DFT results

Al1 Co2 Cu12 Pt1 (space group #12), neutral platinum-on-cobalt antisite defect, 32-atom cell, from the pure elements by MACE-MPA-0 (machine-learned potential) → ΔEf -1.11 eV
Mg1 Pd6 Zn5 (space group #65), neutral magnesium-on-zinc antisite defect (site 3 of 3), 36-atom cell, from the pure elements by BEEF-vdW (remark: doubtful: it includes the strain energy of another functional's geometry) → ΔEf -0.27 eV
Ga1 Mg6 Zn1 (space group #38), neutral vacancy on the magnesium sublattice (site 2 of 4), 32-atom cell, from the pure elements by DFT-LDA (remark: doubtful: it includes the strain energy of another functional's geometry) → ΔEf 0.45 eV
Pd12Au3Sb (space group P4/mmm), neutral Sb-on-Pd antisite (site 3 of 5), 32-atom cell, from the pure elements by r²SCAN → ΔEf -1.01 eV
La5B2N4O2 (space group P-1), neutral La vacancy (6-fold site), 26-atom cell, from the pure elements by MACE-MPA-0 (machine-learned potential) → ΔEf 2.38 eV
F6 K2 Pd1 (space group #164), neutral vacancy on the fluorine sublattice, 27-atom cell, from the pure elements by HSE (remark: doubtful: it includes the strain energy of another functional's geometry) → ΔEf 2.37 eV
Hg3 S2 Se2 Zn1 (space group #35), neutral vacancy on the zinc sublattice, 32-atom cell, from the pure elements by SevenNet-l3i5 (machine-learned potential) → ΔEf 2.31 eV
As1 Sc5 Te5 (space group #12), neutral tellurium-on-scandium antisite defect (site 1 of 3), 33-atom cell, from the pure elements by DFT-LDA (remark: doubtful: it includes the strain energy of another functional's geometry) → ΔEf 3.13 eV
Ta5TiC5Si (space group Cm), neutral H interstitial, 36-atom cell, from the pure elements by r2SCAN+SOC (remark: doubtful: it includes the strain energy of another functional's geometry) → ΔEf 0.42 eV
Fe4PdNi7 (space group P-1), neutral Ni-on-Fe antisite (next to 3 Fe, 8 Ni and 1 Pd), 24-atom cell, from the pure elements by GGA-PBEsol → ΔEf -0.15 eV
Ca1 Ge2 Pd3 (space group #194), neutral vacancy on the palladium sublattice (7-fold site), 36-atom cell, from the pure elements by r²SCAN → ΔEf 1.23 eV
LiBi4Nb3O14 (space group C2/c), neutral Bi vacancy (7-fold site), 44-atom cell, from the pure elements by WC (remark: doubtful: it includes the strain energy of another functional's geometry) → ΔEf 5.78 eV
CdSiAs2 (space group P-4m2), neutral As vacancy, 32-atom cell, from the pure elements by vdW-DF3-opt1 (remark: doubtful: it includes the strain energy of another functional's geometry) → ΔEf 0.71 eV
Ir3 Rh1 (space group #123), neutral vacancy on the iridium sublattice (next to 8 Ir and 4 Rh), 32-atom cell, Ir-rich by r²SCAN → ΔEf 1.62 eV
Ag1 Al3 Ge2 Sc3 (space group #157), neutral scandium-on-aluminum antisite defect, 27-atom cell, from the pure elements by DFT-LDA (remark: doubtful: it includes the strain energy of another functional's geometry) → ΔEf 0.03 eV
Al6 Cu1 Ti7 (space group #10), neutral vacancy on the titanium sublattice (site 2 of 4), 28-atom cell, from the pure elements by GGA-PBEsol → ΔEf 2.00 eV
SrPt4B (space group P6/mmm), neutral Pt vacancy (13-fold site), 36-atom cell, from the pure elements by r2SCAN+SOC → ΔEf 1.71 eV
Ge3 N8 Si3 (space group #143), neutral interstitial lithium atom, 28-atom cell, from the pure elements by optB88-vdW → ΔEf 0.46 eV
Fe1 Ga1 Ir1 (space group #189), neutral iridium-on-gallium antisite defect, 27-atom cell, from the pure elements by PET-OMat-S (machine-learned potential) → ΔEf 0.77 eV
As2 Cs1 Cu2 Rb3 (space group #6), neutral arsenic-on-copper antisite defect, 32-atom cell, from the pure elements by r²SCAN → ΔEf 0.06 eV
Al7 La3 Mg2 (space group #166), neutral vacancy on the magnesium sublattice, 48-atom cell, from the pure elements by HSE (remark: doubtful: it includes the strain energy of another functional's geometry) → ΔEf 0.71 eV
Pd4 Si1 Sr1 (space group #51), neutral vacancy on the palladium sublattice (site 1 of 3), 24-atom cell, from the pure elements by OFR2 (remark: doubtful: it includes the strain energy of another functional's geometry) → ΔEf 1.58 eV
Hf2 O8 Ti1 Zr1 (space group #111), neutral interstitial hafnium, 24-atom cell, from the pure elements by r2SCAN+D3(BJ) → ΔEf 2.95 eV
Ge2 Si1 Sn1 (space group #26), neutral silicon-on-tin antisite defect (site 2 of 2), 32-atom cell, from the pure elements by r²SCAN → ΔEf -0.16 eV